At the r²SCAN with semicore states level, a Ga atom (bonded to 4 O at 1.79 to 1.91 Å) in amorphous oxide of In and Ga in the atomic ratio 1:5 (sample 8, generated by quenching, no defect introduced) (remark: such values missed their lab check; a learned potential made the glass) shows a nuclear quadrupole coupling constant C_Q of ⁷¹Ga of -22.6 MHz.
At the LAK on r²SCAN geometries level, a Ga atom (bonded to 4 O at 1.84 to 1.89 Å) in Ga2O3 (amorphous) (sample 5, generated by quenching, no defect introduced) (remark: such values missed their lab check; a learned potential made the glass) shows a nuclear quadrupole coupling constant C_Q of ⁷¹Ga of -13.6 MHz.